formula	symmetry	case	method	result
NbMoC2	Pmm2	biaxial ε_∥ = +0.5%, (001) plane	DFT (PBEsol)	density of electronic states g(E) within roughly 0.2 eV on either side of the Fermi level 0.626 states/eV per atom; average v_F 3.671 10⁵ m/s; total energy per atom referenced to zero strain 1.170 meV atom⁻¹; average in-plane stress (tensile positive) 3.392 GPa
rock-salt ScSe	-	-	DFT (PBE)	density of electronic states g(E) within roughly 0.2 eV on either side of the Fermi level 0.641 states/eV per atom; average v_F 6.265 10⁵ m/s; Hill-averaged shear modulus G_H 38.81 GPa; VRH Young's modulus 100.6 GPa; C11 195.1 GPa; C12 25.65 GPa
Ni2InSb	P21	at 4 GPa	DFT (PBE)	density of electronic states g(E) within roughly 0.2 eV on either side of the Fermi level 0.464 states/eV per atom
FeNi2	I4/mmm	biaxial ε_∥ = +2.4%, (001) plane	DFT (LDA)	density of electronic states g(E) within roughly 0.2 eV on either side of the Fermi level 0.777 states/eV per atom; average v_F 3.813 10⁵ m/s; spin polarization around the Fermi energy -59.06 %; largest on-site spin moment 2.746 μ_B
VOSe	Cmmm	-3.6% strain along [100], no Poisson relaxation	DFT (PBEsol)	density of electronic states g(E) within roughly 0.2 eV on either side of the Fermi level 0.573 states/eV per atom; spin polarization around the Fermi energy 59.98 %; largest on-site spin moment 1.058 μ_B; total energy per atom referenced to zero strain 23.60 meV atom⁻¹; uniaxial stress σ (positive in tension) -15.40 GPa
RuCu	R-3m	-	DFT (PBE)	density of electronic states g(E) within roughly 0.2 eV on either side of the Fermi level 1.189 states/eV per atom; average v_F 3.827 10⁵ m/s
ordered Hf0.25Ti0.75Si	Pmmm	uniaxial strain ε = -1% along [010]	DFT (PBEsol)	density of electronic states g(E) within roughly 0.2 eV on either side of the Fermi level 0.533 states/eV per atom; total energy per atom referenced to zero strain 0.464 meV atom⁻¹; uniaxial stress σ (positive in tension) -0.889 GPa
TiWN	P3m1	-	RPBE	density of electronic states g(E) within roughly 0.2 eV on either side of the Fermi level 0.440 states/eV per atom; average v_F 5.137 10⁵ m/s